Rb₂YScSe₄ (P2/m), Zr_Sc defect, 1 in 4
functional: PBEsol
remark: doubtful
net spin magnetization integrated over the cell: 0.498 μB
highest spin magnetic moment among all atomic sites: 0.156 μB

tetragonal germanium phosphide (I4mm), neutral Pᵢ defect, 32-atom cell, P-rich
functional: PBEsol
remark: doubtful
defect formation enthalpy ΔHf: 2.24 eV

NiCu2Al (R3m), (11-20) surface, 3.9 Å film
functional: PBEsol
γ_surf: 1.87 J/m^2

MgTi₃O₆(11-20) surface (R-3), 10.3 Å film
functional: r2SCAN
theoretical VBM–CBM gap: 0.33 eV